1. stibnite (Sb2S3), Sb-site Pt, 4c Wyckoff site, 5 S neighbors, mean distance 2.70 Å: r2SCAN+rVV10 (remark: this charge state isn't settled) shortest Pt–S bond length, q = -3 2.26 Å, displacement of Pt from the lattice site in charge state -3 1.41 Å